First-principles data

r2SCAN meta-GGA run on cubic Ta6Co8Be15 (Fm-3m, cubic) finished: volume = 10.3 Å³ per atom
r2SCAN meta-GGA run on monoclinic Zn3SnO2F6 (P2/m, monoclinic) finished: electronic permittivity by r2SCAN = 2.82